Task: estimate the DFT (r2SCAN) result for LuBi₂O₄I (P4/mmm) (temperature: 300 K).
Answer: lattice thermal conductivity 4.8 W/(m K), isotopically pure lattice thermal conductivity 4.8 W/(m K), lattice thermal conductivity in 100 nm grains 3.7 W/(m K), lattice thermal diffusivity 2.4 mm²/s, isochoric heat capacity 1.97 MJ/(m³ K) and heat capacity weighted anharmonic linewidth percent of frequency 3.5

Task: estimate the r2SCAN+rVV10 result for BaCaMgP2 (Cmc21).
Answer: rms displacement along one axis at 0 K (Ba) 0.041 Å, rms displacement along one axis at 0 K (Ca) 0.052 Å, rms displacement along one axis at 0 K (Mg) 0.057 Å and rms displacement along one axis at 0 K (P) 0.053 Å